First-principles data

- SiH2I2 adsorbed on Si-terminated IrSi(011) (axes b < a < c) precovered with 5.1 F per nm², 1.57 nm² cell: rev-vdW-DF2 (remark: it may split as it lands) smallest bond length between I of the adsorbate and Ir of the surface 2.92 angstrom, I–Si bond distance in the adsorbate 2.48 angstrom, longest Si-H bond length in the adsorbate 1.49 angstrom
- CO-precovered Ir(111) (7.8 CO per nm²) with adsorbed CH3CH2I, 1.03 nm² surface supercell: rev-vdW-DF2 (remark: the layer rearranges into a higher form than its reference, and a lower one may exist) smallest bond length between I of the adsorbate and Ir of the surface 2.72 angstrom, longest C-H bond length in the adsorbate 1.10 angstrom, internal C-C bond length of the adsorbate 1.50 angstrom, C–I bond distance in the adsorbate 2.24 angstrom